Simulation summary

According to r2SCAN+rVV10, orthorhombic zinc germanium nitride (space group #33) has a net magnetization of 0.00 μB/atom.

At the r2SCAN+rVV10 with HSE06 band edges level, a hexagonal Ti (10-11)/tetragonal Cu2ZnSiTe4 (103) Schottky contact (remark: this method failed a lab check: a barrier's change between two metals on one substrate) shows an n-SBH of 0.655 eV and a p-SBH of 0.224 eV.

According to r2SCAN+rVV10 with HSE06 band edges, the cubic AlSb (100)/cubic Si (100) interface, coincidence cell 2 has a valence-band edge of AlSb above that of Si of -0.0328 eV and a conduction-band edge of AlSb above that of Si of 0.406 eV.

According to r2SCAN+rVV10, I4/mmm In(110) on F-43m ZnS(100) has a shortest interatomic distance across the interface of 2.60 angstrom and an interface dipole potential step ΔV of -0.101 eV.

At the r2SCAN+rVV10 level, LaScO3 (100) covered by Ag (001) shows an interface distance d_int of 2.27 angstrom.

At the r2SCAN+rVV10 level, a cubic Pt (110)/orthorhombic Sc2Te3 (001) junction (remark: this method failed a lab check: work of separation) shows a work of separation W_sep of 2.12 J/m2.

According to r2SCAN+rVV10, 1L GeS on a Pd (110) electrode (remark: the sheet didn't stay whole) has an unrelaxed work of adhesion of 3.80 J/m2, a vertical distance between the monolayer and the surface of 1.24 angstrom, a contact work function of 4.84 eV and an E_vac(with sheet) − E_vac(without sheet) of -0.0911 eV.

According to r2SCAN+rVV10 with HSE06 band edges, the cubic PbTe (100)/cubic In2O3 (100) interface has a valence-band edge of PbTe above that of In2O3 of 2.66 eV and a conduction-band edge of PbTe above that of In2O3 of 0.447 eV.

At the r2SCAN+rVV10 level, Ti-terminated PbTiO3 (100) covered by Pt (001) shows an interface distance d_int of 2.16 angstrom.

At the r2SCAN+rVV10 with HSE06 band edges level, the monoclinic ZnV2O6 (001)/cubic Si (111) interface, coincidence cell 3 shows a valence-band edge of ZnV2O6 above that of Si of -2.25 eV and a conduction-band edge of ZnV2O6 above that of Si of 0.222 eV.

According to r2SCAN+rVV10 with HSE06 band edges, the cubic MgO (100)/cubic Li3NbO4 (100) interface has a valence-band edge of MgO above that of Li3NbO4 of 0.711 eV and a conduction-band edge of MgO above that of Li3NbO4 of 1.92 eV.

At the r2SCAN+rVV10 level, a tetragonal Ga2AsP (112) [zincblende (110)]/orthorhombic Sr2PdO3 (001) junction shows a work of separation W_sep of 0.595 J/m2, a shortest interatomic distance across the interface of 1.88 angstrom and an interface dipole potential step ΔV of 1.91 eV.